DFT results

rhombohedral ZrTaC (R3m) by mBEEF -> product of resistivity and electron mean free path in the ab plane 12.80 10⁻¹⁶ Ω m², out-of-plane (c-axis) ρλ product 8.289 10⁻¹⁶ Ω m²
orthorhombic CdZn₂S₂Se (Cmc2₁) by PET-OMAD-S (machine-learned potential) -> enthalpy of formation -0.7 eV atom⁻¹
Y3LuB4 (Cm), +1.6% biaxial strain in the (001) plane by DFT-HSE06 -> average DOS within approximately ±0.2 eV of the Fermi level 0.470 states/eV per atom, energy difference ΔE with respect to the unstrained lattice 5.016 meV per atom, average in-plane normal stress (+ tensile, − compressive) 2.913 GPa
cubic NaLiAgBi (F4̄3m) by DFT-PBEsol (remark: without LO-TO splitting) -> highest optical phonon frequency at Γ 245 cm^-1
orthorhombic CaYC₄ (Cmmm) by DFT-HSE06 (remark: without LO-TO splitting) -> highest optical phonon frequency at Γ 1863 cm^-1
monoclinic SbOCl₂Br (C2/m) by HSE06+D3(BJ) -> calculated minimum vertical band gap 2.212 eV, Voigt–Reuss–Hill shear modulus 15.94 GPa, polycrystalline Young's modulus (Hill) 39.23 GPa, Poisson's ratio from the Hill-averaged bulk and shear moduli 0.230
KB3S5 (P1), -2.4% uniaxial strain along [010] by DFT-PBEsol -> softest optical mode frequency at q = 0 (negative if unstable) 68.56 cm^-1
rhombohedral BaAu (R3̄m) by DFT-PBEsol (remark: without LO-TO splitting) -> highest optical phonon frequency at Γ 114 cm^-1
tetragonal Ta₂CrIr (P4/mmm), -3.6% biaxial strain in the (001) plane by DFT-HSE06 (remark: without LO-TO splitting) -> highest optical phonon frequency at Γ 298 cm^-1
trigonal OsPt₂ (P3̄m1) by DFT-r2SCAN -> resistivity ρ at 300 K 13 μΩ·cm
rhombohedral CuNiSi₄ (R3̄m) by HISS -> calculated bandgap 0.0 eV
orthorhombic MgHgBeS₃ (Imm2), -3% biaxial strain in the (001) plane by DFT (LDA) -> mean atomic volume 19 Å3/atom
tetragonal Nb₂Pt (I4/mcm), on the lattice of Nb2Co by DFT-r2SCAN -> average DOS within approximately ±0.2 eV of the Fermi level 0.874 states/eV per atom, Drude plasma energy ħω_p averaged over directions 4.047 eV, ħω_p,ab 3.974 eV, c-axis unscreened plasma energy 4.189 eV, (ρλ)_avg over directions 10.42 10⁻¹⁶ Ω m², product of resistivity and electron mean free path in the ab plane 10.68 10⁻¹⁶ Ω m²
zircon-type lutetium(III) phosphate, at 16 GPa by HSE06+BSE (remark: doubtful) -> Eb (lowest direct exciton) 2.711 eV, lowest optically allowed excitonic transition energy 6.043 eV, refractive index at 589 nm including excitonic effects 1.881; vs observed: LuPO4 (I41/amd) at ambient pressure: refractive index 1.675 (at 589 nm, in the basal plane)
triclinic K₂In₂Si₃GeO₁₂ (P1) by DFT-PBEsol -> calculated bandgap 3.3 eV
Co5IrNi3 (P31m) by DFT-r2SCAN -> net magnetic moment μ 1.3 μ_B/atom